Calculated properties

When a C dopant on a Si site next to a S dopant on an O site in alpha-quartz silicon(IV) oxide in P3221, No. 154 (minimum-energy configuration at every charge state) is calculated with HSE06 (remark: not checked against measurements), the P_min (q = 0), lowest principal value of the elastic dipole tensor P_ij (P > 0 for expansion) is -8.1 eV, the intermediate eigenvalue of the elastic dipole tensor in charge state 0 (positive for lattice expansion) is -3.6 eV and the highest principal component of the elastic dipole tensor, P_max (charge state 0, positive for expansion of the host) is 3.5 eV.

When a C-on-Si antisite next to a Ti dopant on a Si site in 4H-carborundum (minimum-energy configuration at every charge state) is calculated with HSE06 (remark: not checked against measurements), the P_min (q = 0), lowest principal value of the elastic dipole tensor P_ij (P > 0 for expansion) is -11.5 eV, the intermediate eigenvalue of the elastic dipole tensor in charge state 0 (positive for lattice expansion) is -7.9 eV and the highest principal component of the elastic dipole tensor, P_max (charge state 0, positive for expansion of the host) is -2.8 eV.

We ran r²SCAN on Ca on Al's site next to Mg on Al's site in wurtzite AlN in P63mc (in its lowest form at each charge) (remark: not checked against measurements) and found that its lowest principal value of the elastic dipole tensor for q = -1, E_F = E_VBM (positive = expansive) is 10.4 eV, its P_2 (principal elastic dipole components ordered P_1 ≤ P_2 ≤ P_3, positive = expansive), q = -1, E_F = E_VBM is 28.6 eV and its largest elastic dipole eigenvalue at charge -1, Fermi energy at the valence-band maximum (positive if the lattice expands) is 28.6 eV.

When an Os dopant on a Ga site in zinc-blende gallium monoarsenide (minimum-energy configuration at every charge state) is calculated with DD-r²SCAN (remark: the spin is unsure), the lowest principal value of the elastic dipole tensor for q = -1, E_F = E_VBM (positive = expansive) is -4.4 eV, the P_2 (principal elastic dipole components ordered P_1 ≤ P_2 ≤ P_3, positive = expansive), q = -1, E_F = E_VBM is 1.6 eV and the largest elastic dipole eigenvalue at charge -1, Fermi energy at the valence-band maximum (positive if the lattice expands) is 1.6 eV.

When a Hf dopant on a Ga site next to interstitial O in beta-gallium sesquioxide (minimum-energy configuration at every charge state) is calculated with HSE06 (remark: the pair may not be bound; the supercell may bias an open shell's anisotropy; not checked against measurements), the lowest principal value of the elastic dipole tensor for q = +2, E_F = E_VBM (positive = expansive) is 13.8 eV, the P_2 (principal elastic dipole components ordered P_1 ≤ P_2 ≤ P_3, positive = expansive), q = +2, E_F = E_VBM is 18.8 eV and the largest elastic dipole eigenvalue at charge +2, Fermi energy at the valence-band maximum (positive if the lattice expands) is 22.2 eV.

When a P dopant on a Si site next to the Hf vacancy in hafnon (hafnium(IV) silicate) (minimum-energy configuration at every charge state) is calculated with HSE06 (remark: not checked against measurements), the lowest principal value of the elastic dipole tensor for q = -1, E_F = E_VBM (positive = expansive) is -0.1 eV, the P_2 (principal elastic dipole components ordered P_1 ≤ P_2 ≤ P_3, positive = expansive), q = -1, E_F = E_VBM is 7.5 eV and the largest elastic dipole eigenvalue at charge -1, Fermi energy at the valence-band maximum (positive if the lattice expands) is 12.9 eV.

When Pt at an interstitial site in zincite (zinc monoxide) (at the energy minimum of the migration path) is calculated with PBEsol (remark: a rival form or path lies close; the supercell may bias an open shell's anisotropy; not checked against measurements), the lowest principal value of the elastic dipole tensor for q = +1, E_F = E_VBM (positive = expansive) is 16.6 eV, the P_2 (principal elastic dipole components ordered P_1 ≤ P_2 ≤ P_3, positive = expansive), q = +1, E_F = E_VBM is 17.4 eV and the largest elastic dipole eigenvalue at charge +1, Fermi energy at the valence-band maximum (positive if the lattice expands) is 24.8 eV.

When Mg on In's site next to W on In's site in bixbyite In2O3 in Ia-3 (in its lowest form at each charge) is calculated with r²SCAN (remark: not checked against measurements), the lowest principal value of the elastic dipole tensor for q = +2, E_F = E_VBM (positive = expansive) is -6.8 eV, the P_2 (principal elastic dipole components ordered P_1 ≤ P_2 ≤ P_3, positive = expansive), q = +2, E_F = E_VBM is -6.4 eV and the largest elastic dipole eigenvalue at charge +2, Fermi energy at the valence-band maximum (positive if the lattice expands) is -5.4 eV.

We ran DD-r²SCAN on a Ca dopant on a La site next to a Ca dopant on a La site in rhombohedral lanthanum aluminium oxide in R-3c, No. 167 (minimum-energy configuration at every charge state) (remark: rough, as the host's stress is far from linear; not checked against measurements) and found that its P_min (q = 0), lowest principal value of the elastic dipole tensor P_ij (P > 0 for expansion) is -8.7 eV, its intermediate eigenvalue of the elastic dipole tensor in charge state 0 (positive for lattice expansion) is 2.2 eV and its highest principal component of the elastic dipole tensor, P_max (charge state 0, positive for expansion of the host) is 3.3 eV.

When a Be dopant on a Ga site next to the As vacancy in CuAu-I ordered InGaAs2 (chemically ordered alloy, most stable configuration at every charge state) is calculated with DD-r²SCAN (remark: not checked against measurements), the lowest principal value of the elastic dipole tensor for q = +2, E_F = E_VBM (positive = expansive) is 1.3 eV, the P_2 (principal elastic dipole components ordered P_1 ≤ P_2 ≤ P_3, positive = expansive), q = +2, E_F = E_VBM is 2.8 eV and the largest elastic dipole eigenvalue at charge +2, Fermi energy at the valence-band maximum (positive if the lattice expands) is 11.0 eV.

When Pt on a lattice site next to Sb on a lattice site in diamond cubic elemental silicon (minimum-energy configuration at every charge state) is calculated with DD-r²SCAN, the lowest principal value of the elastic dipole tensor for q = +1, E_F = E_VBM (positive = expansive) is 0.5 eV, the P_2 (principal elastic dipole components ordered P_1 ≤ P_2 ≤ P_3, positive = expansive), q = +1, E_F = E_VBM is 0.5 eV and the largest elastic dipole eigenvalue at charge +1, Fermi energy at the valence-band maximum (positive if the lattice expands) is 17.6 eV.

When a Mg dopant on a Hf site next to a Ti dopant on a Hf site in monoclinic hafnium(IV) oxide (minimum-energy configuration at every charge state) is calculated with DD-r²SCAN (remark: not checked against measurements), the lowest principal value of the elastic dipole tensor for q = -2, E_F = E_VBM (positive = expansive) is -11.9 eV, the P_2 (principal elastic dipole components ordered P_1 ≤ P_2 ≤ P_3, positive = expansive), q = -2, E_F = E_VBM is -3.5 eV and the largest elastic dipole eigenvalue at charge -2, Fermi energy at the valence-band maximum (positive if the lattice expands) is 1.7 eV.

When Ge on Y's site next to Hf on Y's site in cubic Y2O3 in Ia-3 (in its lowest form at each charge) is calculated with HSE06 (remark: not checked against measurements), the lowest principal value of the elastic dipole tensor for q = -2, E_F = E_VBM (positive = expansive) is -1.8 eV, the P_2 (principal elastic dipole components ordered P_1 ≤ P_2 ≤ P_3, positive = expansive), q = -2, E_F = E_VBM is 7.5 eV and the largest elastic dipole eigenvalue at charge -2, Fermi energy at the valence-band maximum (positive if the lattice expands) is 8.7 eV.

We ran HSE06 on a P dopant on a Si site next to H at an interstitial site in zircon (ZrSiO4) (minimum-energy configuration at every charge state) (remark: not checked against measurements) and found that its P_min (q = 0), lowest principal value of the elastic dipole tensor P_ij (P > 0 for expansion) is -3.5 eV, its intermediate eigenvalue of the elastic dipole tensor in charge state 0 (positive for lattice expansion) is 0.7 eV and its highest principal component of the elastic dipole tensor, P_max (charge state 0, positive for expansion of the host) is 3.8 eV.

We ran r²SCAN on interstitial Ni in CaF2 in Fm-3m (in the lowest form on its migration path) (remark: not checked against measurements) and found that its P_min (q = 0), lowest principal value of the elastic dipole tensor P_ij (P > 0 for expansion) is 7.2 eV, its intermediate eigenvalue of the elastic dipole tensor in charge state 0 (positive for lattice expansion) is 13.3 eV and its highest principal component of the elastic dipole tensor, P_max (charge state 0, positive for expansion of the host) is 17.7 eV.

When Al on a lattice site next to N on a lattice site in diamond (carbon) (minimum-energy configuration at every charge state) is calculated with DD-r²SCAN, the P_min (q = 0), lowest principal value of the elastic dipole tensor P_ij (P > 0 for expansion) is 25.3 eV, the intermediate eigenvalue of the elastic dipole tensor in charge state 0 (positive for lattice expansion) is 28.3 eV and the highest principal component of the elastic dipole tensor, P_max (charge state 0, positive for expansion of the host) is 28.3 eV.

We ran r²SCAN on Hf on Al's site next to a vacancy of Al in zinc-blende AlAs in F-43m (in the lowest form on its migration path) (remark: not checked against measurements) and found that its lowest principal value of the elastic dipole tensor for q = -2, E_F = E_VBM (positive = expansive) is -7.1 eV, its P_2 (principal elastic dipole components ordered P_1 ≤ P_2 ≤ P_3, positive = expansive), q = -2, E_F = E_VBM is -3.3 eV and its largest elastic dipole eigenvalue at charge -2, Fermi energy at the valence-band maximum (positive if the lattice expands) is -0.2 eV.

When a F dopant on an O site next to a F dopant on an O site in θ-aluminum(III) oxide in C2/m, No. 12 (minimum-energy configuration at every charge state) is calculated with DD-r²SCAN (remark: not checked against measurements), the P_min (q = 0), lowest principal value of the elastic dipole tensor P_ij (P > 0 for expansion) is 3.5 eV, the intermediate eigenvalue of the elastic dipole tensor in charge state 0 (positive for lattice expansion) is 9.1 eV and the highest principal component of the elastic dipole tensor, P_max (charge state 0, positive for expansion of the host) is 11.5 eV.

When an Al dopant on a Si site next to a Mg dopant on a Si site in beta-trisilicon tetranitride in P63/m, No. 176 (minimum-energy configuration at every charge state) is calculated with HSEsol (remark: not checked against measurements), the lowest principal value of the elastic dipole tensor for q = -1, E_F = E_VBM (positive = expansive) is 8.9 eV, the P_2 (principal elastic dipole components ordered P_1 ≤ P_2 ≤ P_3, positive = expansive), q = -1, E_F = E_VBM is 16.2 eV and the largest elastic dipole eigenvalue at charge -1, Fermi energy at the valence-band maximum (positive if the lattice expands) is 25.6 eV.

We ran DD-r²SCAN on an Al dopant on a Ge site next to a N dopant on an O site in alpha-quartz germanium(IV) oxide (minimum-energy configuration at every charge state) (remark: the supercell may bias an open shell's anisotropy; not checked against measurements) and found that its P_min (q = 0), lowest principal value of the elastic dipole tensor P_ij (P > 0 for expansion) is 0.2 eV, its intermediate eigenvalue of the elastic dipole tensor in charge state 0 (positive for lattice expansion) is 2.0 eV and its highest principal component of the elastic dipole tensor, P_max (charge state 0, positive for expansion of the host) is 4.4 eV.

When Ta at an interstitial site in m-zirconium(IV) oxide (at the energy minimum of the migration path) is calculated with HSE06 (remark: a rival form or path lies close; the supercell may bias an open shell's anisotropy; not checked against measurements), the lowest principal value of the elastic dipole tensor for q = +2, E_F = E_VBM (positive = expansive) is 11.8 eV, the P_2 (principal elastic dipole components ordered P_1 ≤ P_2 ≤ P_3, positive = expansive), q = +2, E_F = E_VBM is 23.7 eV and the largest elastic dipole eigenvalue at charge +2, Fermi energy at the valence-band maximum (positive if the lattice expands) is 24.4 eV.

When the Ga vacancy in zinc-blende gallium(III) antimonide in F-43m, No. 216 (minimum-energy configuration at every charge state) is calculated with HSE06 (remark: the spin is unsure; not checked against measurements), the lowest principal value of the elastic dipole tensor for q = -1, E_F = E_VBM (positive = expansive) is -9.8 eV, the P_2 (principal elastic dipole components ordered P_1 ≤ P_2 ≤ P_3, positive = expansive), q = -1, E_F = E_VBM is -9.8 eV and the largest elastic dipole eigenvalue at charge -1, Fermi energy at the valence-band maximum (positive if the lattice expands) is -3.2 eV.

When C on Ge's site next to N on Ge's site in diamond-cubic Ge in Fd-3m (in its lowest form at each charge) is calculated with r²SCAN, the P_min (q = 0), lowest principal value of the elastic dipole tensor P_ij (P > 0 for expansion) is -24.0 eV, the intermediate eigenvalue of the elastic dipole tensor in charge state 0 (positive for lattice expansion) is -24.0 eV and the highest principal component of the elastic dipole tensor, P_max (charge state 0, positive for expansion of the host) is 0.0 eV.

When an Al dopant on a Zn site next to the Zn vacancy in zinc-blende ZnSe in F-43m, No. 216 (minimum-energy configuration at every charge state) is calculated with r²SCAN (remark: not checked against measurements), the lowest principal value of the elastic dipole tensor for q = -1, E_F = E_VBM (positive = expansive) is -5.1 eV, the P_2 (principal elastic dipole components ordered P_1 ≤ P_2 ≤ P_3, positive = expansive), q = -1, E_F = E_VBM is -5.1 eV and the largest elastic dipole eigenvalue at charge -1, Fermi energy at the valence-band maximum (positive if the lattice expands) is -4.5 eV.

We ran PBEsol on interstitial Ge in cubic Sc2O3 in Ia-3 (in the lowest form on its migration path) (remark: not checked against measurements) and found that its P_min (q = 0), lowest principal value of the elastic dipole tensor P_ij (P > 0 for expansion) is 15.3 eV, its intermediate eigenvalue of the elastic dipole tensor in charge state 0 (positive for lattice expansion) is 15.3 eV and its highest principal component of the elastic dipole tensor, P_max (charge state 0, positive for expansion of the host) is 20.4 eV.

When a Cl dopant on an O site next to a Zn dopant on a Cu site in red copper oxide in Pn-3m, No. 224 (minimum-energy configuration at every charge state) is calculated with HSEsol (remark: the supercell may bias an open shell's anisotropy; not checked against measurements), the lowest principal value of the elastic dipole tensor for q = +1, E_F = E_VBM (positive = expansive) is 14.0 eV, the P_2 (principal elastic dipole components ordered P_1 ≤ P_2 ≤ P_3, positive = expansive), q = +1, E_F = E_VBM is 14.6 eV and the largest elastic dipole eigenvalue at charge +1, Fermi energy at the valence-band maximum (positive if the lattice expands) is 17.0 eV.

When a Hf dopant on a La site next to a Zr dopant on a La site in hexagonal lanthanum sesquioxide in P-3m1, No. 164 (minimum-energy configuration at every charge state) is calculated with DD-r²SCAN (remark: not checked against measurements), the lowest principal value of the elastic dipole tensor for q = +2, E_F = E_VBM (positive = expansive) is -20.1 eV, the P_2 (principal elastic dipole components ordered P_1 ≤ P_2 ≤ P_3, positive = expansive), q = +2, E_F = E_VBM is -13.2 eV and the largest elastic dipole eigenvalue at charge +2, Fermi energy at the valence-band maximum (positive if the lattice expands) is -2.1 eV.

We ran HSEsol on an Os dopant on a Ga site in wurtzite gallium mononitride in P63mc, No. 186 (minimum-energy configuration at every charge state) (remark: not checked against measurements) and found that its lowest principal value of the elastic dipole tensor for q = +2, E_F = E_VBM (positive = expansive) is 0.4 eV, its P_2 (principal elastic dipole components ordered P_1 ≤ P_2 ≤ P_3, positive = expansive), q = +2, E_F = E_VBM is 8.9 eV and its largest elastic dipole eigenvalue at charge +2, Fermi energy at the valence-band maximum (positive if the lattice expands) is 9.7 eV.

When a Si dopant on a Hf site next to a Ta dopant on a Hf site in hafnium zirconate in Pc, No. 7 (chemically ordered alloy, most stable configuration at every charge state) is calculated with HSE06 (remark: not checked against measurements), the lowest principal value of the elastic dipole tensor for q = +1, E_F = E_VBM (positive = expansive) is -15.1 eV, the P_2 (principal elastic dipole components ordered P_1 ≤ P_2 ≤ P_3, positive = expansive), q = +1, E_F = E_VBM is -3.0 eV and the largest elastic dipole eigenvalue at charge +1, Fermi energy at the valence-band maximum (positive if the lattice expands) is 7.9 eV.